Simulation summary

crystal & symmetry & functional & Re εr at 633 nm wavelength & ε″(633 nm) \\
\hline
Y4Mg3Ni2 & P2/m & r2SCAN meta-GGA & -4.9 & 16 \\
SrRh6SiBi3 & P-6m2 & r2SCAN meta-GGA & 2.4 & 23 \\
PdNi4N & C2/c & r2SCAN meta-GGA & -5.7 & 20 \\
Sn6MgSr2 & P-3m1 & r2SCAN meta-GGA & -4.1 & 21 \\
SnIrLa & Pnma & r2SCAN meta-GGA & 0.65 & 14 \\
Au15Pd2Ca2 & R-3m & r2SCAN meta-GGA & -8.9 & 14 \\
Au3Ca2 & Cmcm & r2SCAN meta-GGA & -6.9 & 11 \\
YbGa6 & P4/nbm & r2SCAN meta-GGA & 3.8 & 35 \\
GaCu4Ca2Ge3 & P-4m2 & r2SCAN meta-GGA & -9.4 & 13 \\
ScTeSe4 & C2/m & r²SCAN+rVV10 & 14 & 5.2 \\
Rh5HfSc2B2 & P4/mbm & r2SCAN meta-GGA & 3.5 & 15 \\
CuY2Ge3 & Pmm2 & r2SCAN meta-GGA & -0.32 & 23 \\